layered hexagonal (held flat) GaN with Sc on 25% of the cation sites, stress-free, one quasi-random Ga36Sc12N48 cell by r²SCAN+rVV10 → effective coordination number of Ga 3.9, average bond length of Ga 1.983 Å, effective coordination number of Sc 4.6, average bond length of Sc 2.119 Å, effective coordination number of N 4.0, average bond length of N 2.015 Å
gaseous IrBr, name: iridium monobromide by ωB97M-V//ωB97X-D3(BJ) (remark: a ground state's spin is unsure) → Ir 6s character of the added electron's orbital in the geometry-optimised anion 52 %, Br 4p character of the added electron's orbital in the geometry-optimised anion 22 %, Ir 5d character of the added electron's orbital in the geometry-optimised anion 12 %, portion of the geometry-optimised anion's extra-electron orbital falling outside the shells occupied in the free atoms 13 %, root-mean-square (RMS) radius of the orbital occupied by the extra electron in the geometry-optimized anion 2.2 Å